Calculated properties

1. unsaturated bond on Si coordinated by two Si atoms and one O atom close to where the HfO2/SiO2 film meets the Si(001) surface (model 2), 0.5 Å into the Si from interface 1, the upper (001) face of Si against SiO2, total charge 0, reaction: Si• + HF → Si-F + H: HSE (remark: one path at one site in one model; the released atom ends up bonded, not free; an end point may not be fully relaxed; not checked against measurements) energy at the top of the minimum-energy path relative to the unreacted neutral dangling bond and isolated HF 0.79 eV, energy of the final state with respect to the neutral dangling bond plus free HF -2.18 eV